| formula | system | functional | remark | AEA [eV] |
|---|---|---|---|---|
| gaseous AsMe(SMe) | name: (methanethiolato)(methyl)arsenic | ωB97M-V//ωB97X-D3(BJ) | not checked against measurements | 1.13 |